Compound	Space group	System	Theory	Result
trigonal MoRuIrO6	P3m1	-	MS1	density of electronic states g(E) within roughly 0.2 eV on either side of the Fermi level 0.242 states/eV per atom; spin polarization P close to the Fermi level -0.72 %; largest local magnetic moment (spin contribution) 1.719 μ_B
orthorhombic Sc2TaCo	Imm2	(010) in-plane biaxial strain of +2%	r²SCAN+rVV10	density of electronic states g(E) within roughly 0.2 eV on either side of the Fermi level 0.707 states/eV per atom; average electron speed at the Fermi level 3.138 10⁵ m/s; E_strained − E_unstrained 10.36 meV/atom; mean in-plane stress (negative in compression) 4.538 GPa